Calculated properties

Task: estimate the r2SCAN result for Ag replacing Si at a (011) twin boundary in NiSi (MnP-type) (solute coverage of 1.51 nm⁻²) (remark: not checked against measurements; the solute's site lies off the boundary plane).
Answer: segregation energy from the same sort of site in bulk NiSi (negative if bound) (most stable site) 0.07 eV